## Y-Zr-Ir-Rh compound Y3ZrIr2Rh2 [P4/mmm], (4+4) SL
DFT (PBEsol) results
computed band gap: 0.0 eV

## Li2SiTe3 [Imm2]
TM results
computed band gap: 0.3 eV

## manganese iron boride MnFeB [P4/mbm], (1+1) SL
PBEsol+SOC results
computed band gap: 0.0 eV

## TiGeO4 [P21], 4 + 4 superlattice
DD-RSH-CAM results
computed band gap: 7.7 eV

## GeSnC [I41md]
HSE06 hybrid DFT results
remark: doubtful: it relaxed to a cell whose proportions differ from the given one's by over 8%
computed band gap: 0.0 eV

## YNi2SiGe [P4/nmm], (1+1) SL
HSE06 hybrid DFT results
computed band gap: 0.0 eV

## Ba-Pb compound BaPb2 [P-3m1]
r2SCAN meta-GGA results
computed band gap: 0.0 eV

## zirconium tantalum carbide ZrTaC2 [R-3m], (1+1) SL
rev-vdW-DF2 results
computed band gap: 0.0 eV

## plutonium rhodium boride PuRh3B2 [P6/mmm]
HISS results
computed band gap: 0.0 eV

## dirubidium manganese tetrachloride [I4/mmm]
MGGAC results
remark: not the ground state
computed band gap: 2.7 eV

## C15 ZrMn2
SOGGA results
computed band gap: 0.0 eV

## CoCuF4 [Cmmm], 1 + 1 superlattice
r2SCAN meta-GGA results
remark: doubtful
computed band gap: 0.0 eV